Ti2O3 (space group Immm), start: HSE06
functional: G0W0@HSE06
G0W0 quasiparticle band gap with an HSE06 starting point: 2.03 eV
spin-conserving Eg^dir (G0W0/HSE06): 2.08 eV
energy separation between spin-up and spin-down conduction band minima from one-shot GW on HSE06: 0.00 eV
VBM spin splitting (G0W0, HSE06 starting point): 0.00 eV
experiment: Ti2O3 (α, R-3c): band gap 0.1 eV (approximate value)